Computed values

amorphous ZrO₂ with one added Rh atom, charge state +2, E_F at midgap, averaged over the lowest-energy site of each cell
functional: HSE06 on r2SCAN geometries
remark: not checked against measurements; a learned potential made the glass
solution energy referenced to the isolated Rh atom: -3.64 eV

Si(100)-(2×1) bearing one H on each dimer atom, 3.4 per nm² of these then exchanged for F, one impact of a neutral 25 eV Ar atom, incident along the surface normal, on a trajectory passing 1.44 Å from the F atom 1.5 Å above the top and 1.75 Å from the Si atom at the top, substrate at 0 K, depth measured down from the topmost host atom, negative above it
functional: r2SCAN molecular dynamics
remark: one trajectory, not a mean
projectile kinetic energy at 1.2 fs: 25.01 eV
projectile kinetic energy at 7.1 fs: 24.91 eV
projectile kinetic energy at 13 fs: 24.04 eV
projectile kinetic energy at 19 fs: 21.14 eV
projectile kinetic energy at 25.4 fs: 18.98 eV
projectile kinetic energy at 32.1 fs: 18.00 eV

a-In–Ga–Zn–O with cation ratio In:Ga:Zn = 10:1:1, O atom (neighbours In at 2.09 Å (which has 5 O), In at 2.13 Å (5 O), In at 2.22 Å (6 O), In at 2.60 Å (6 O)), quenched, defect-free, sample ID 6, 1 eV broadening applied, energy calibrant: measured ZnO peak
functional: r2SCAN with a full core hole
remark: not checked against measurements; a learned potential made the glass
O K-edge σ_abs at peak 1 of 3: 0.78 Mb
O K-edge XAS peak cross-section (peak 2 of 3): 0.97 Mb
O K-edge XANES peak cross-section (peak 3 of 3): 0.98 Mb

Pt(CO)(a) → Pt(a) + CO(a) on the (111) face of platinum
functional: harmonic transition-state theory on RPBE//rev-vdW-DF2
log₁₀ of the forward rate constant k_f (s⁻¹) at 200 °C: 3.7
log₁₀ of the forward rate constant k_f (s⁻¹) at 300 °C: 5.3
log₁₀ of the forward rate constant k_f (s⁻¹) at 400 °C: 6.3
log10 of the reverse rate coefficient in s⁻¹ per surface site at 300 °C, for unit coverages of the reacting species: 10.6

alpha-quartz SiO2 [P3221], Re on Si's site, charge 0, spin 1/2, about C2 symmetry
functional: HSE06
combined contribution of all oxygen atoms to the net spin magnetisation: 0.24 electrons
combined contribution of all rhenium atoms to the net spin magnetisation: 0.73 electrons
combined contribution of all silicon atoms to the net spin magnetisation: 0.02 electrons

second transition state in the aqueous cleavage of the Si-N bond of SiH(OH)2-NHSiH3 (a cluster model of silicon nitride) by two HF, 3 further explicit waters, etchant at 1 mol/L, its parts already together, associative path; at this point: Si-N breaks
functional: B3LYP-D4/C-PCM
interatomic distance r(Si-N) for the bond to the departing group: 2.994 Å
magnitude of the imaginary vibrational frequency: 74 cm-1

Ru(MeCp)2 adsorbed on Ru(0001) precovered with 7.5 O per nm², supercell area of 1.59 nm²
functional: optB88-vdW//rev-vdW-DF2
remark: the same calculation in rev-vdW-DF2 missed its lab check on clean surfaces
adsorbate binding energy (negative = attractive): -1.42 eV
ΔΔE_ads vs. clean surface (positive = weaker binding): -0.15 eV

insertion Si(CH₃)₄(g) + GeH₂(g) → CH₃GeH₂Si(CH₃)₂CH₃(g)
functional: ωB97X-D3(BJ)
activation entropy ΔS‡ at 298 K and 1 bar for the singlet pathway from isolated reactants: -156.4 J/(mol K)
ΔZPE‡ (singlet, relative to separated reactants): 12.7 kJ/mol

cubic boron nitride, Si at the B position (SiB), N↑ − N↓ equivalent to 1 μB at q = 0 and 0 μB at q = -1
functional: HSE06
remark: one charge is never the lowest (negative U); the carrier changes its orbital on the way; from an extrapolated curve; such barriers missed their lab check, and real ones can be far lower
classical barrier for electron capture at charge state 0 (configuration-coordinate diagram): 0.94 eV
Marcus barrier for electron capture in charge state 0: 0.80 eV
ΔE_b for h⁺ capture (Marcus), initial charge state -1: 0.41 eV

the gas-phase abstraction GeCl4 + GeH3 → GeCl3 + GeH3Cl
functional: ωB97X-D3(BJ)
length of the reacting Ge–Cl bond in the first reactant: 2.11 Å
first-reactant Mayer bond order for the Ge–Cl bond that undergoes reaction: 1.12
net charge on the Ge atom in reactant 1 by Hirshfeld partitioning: 0.42 e

reaction Ni(EtCp)2* → Ni(EtCp)* + (EtCp)* on Al-terminated Ni2Al3(10-11)
functional: rev-vdW-DF2
remark: DFT didn't follow the whole path; the saddle is mainly another motion than the bond's breaking
Ni-C bond length in the transition state (breaking bond): 2.20 Å
absolute value of the transition-state imaginary frequency, frozen slab: 65 cm-1
net adsorbate charge at the transition state from Bader analysis: -1.90 e
ZPE correction to E_a,fwd: -0.14 eV

a-In–Ga–Zn–O with cation ratio In:Ga:Zn = 2:1:3, In atom (bonded to 4 O; to 6 O without the defect; 2.64 Å from the defect) at an O vacancy (charge +2; the missing O was bonded to 3 In and 1 Zn; nearest metals Zn at 2.1 Å, In at 2.2 Å, In at 2.4 Å, In at 2.6 Å and In at 3.5 Å)
functional: LAK on r2SCAN geometries
remark: such values missed their lab check, which had only other elements; a learned potential made the glass; includes a lasting rearrangement of the glass
¹¹⁵In NQCC (C_Q): -125 MHz

Ir(111) (clean), band of the C-H stretch of CH3 bonded to O (the 3rd highest in wavenumber of 3 such; one mode per cell) at the reacting site before the step OMe* + H* → MeOH (earlier: MeOH dissociates at a bond to H), 1.0 nm² surface cell
functional: r2SCAN+rVV10
mean bond distance of the stretching bonds: 1.111 Å
Cartesian IFC between the bonded atoms in the bond direction: 24.0 eV/Å²

gas-phase reaction SiHBr₃ + H₂ → SiH₂Br₂ + HBr
functional: transition-state theory with Eckart tunneling on PBE0-D3(BJ)//ωB97X-D3(BJ)
remark: the same calculation in ωB97M-V missed its lab check on rates
log10 k at 100 °C (high-pressure limit, k in cm³ molecule⁻¹ s⁻¹): -40.4
log10 k at 200 °C (high-pressure limit, k in cm³ molecule⁻¹ s⁻¹): -34.2
log10 k at 300 °C (high-pressure limit, k in cm³ molecule⁻¹ s⁻¹): -30.2
log10 k at 400 °C (high-pressure limit, k in cm³ molecule⁻¹ s⁻¹): -27.4

PtSe₂ monolayer on a polar CuBiP₂Se₆ monolayer, √3×√3 overlayer rotated by 30° on a 1×1 polar layer strained to match it, the polar layer's out-of-plane polarization pointing away from PtSe₂, which sits on the face lacking Cu
functional: r2SCAN+rVV10
remark: not checked against measurements
interlayer E_bind: 17.95 meV/Å^2
van der Waals gap (distance between facing atomic planes): 3.190 Å
electric potential of the vacuum above relative to the vacuum below: -0.405 V
areal density of electrons transferred from the polar layer to PtSe₂: 3.03 ×10¹² cm⁻²

reaction HCl* → Cl* + H* on Si-terminated PtSi(011) (axes b < a < c) precovered with 10.1 Si per nm², supercell area of 1.58 nm²
functional: harmonic transition-state theory on RPBE//rev-vdW-DF2
log₁₀ of the forward rate constant k_f (s⁻¹) at 200 °C: 11.1
log₁₀ of the forward rate constant k_f (s⁻¹) at 300 °C: 11.3
log₁₀ of the forward rate constant k_f (s⁻¹) at 400 °C: 11.4
log10 of the reverse rate coefficient in s⁻¹ per surface site at 300 °C, for unit coverages of the reacting species: -2.2
common logarithm of the reaction probability per molecule striking the surface from the gas at 300 °C: -3.3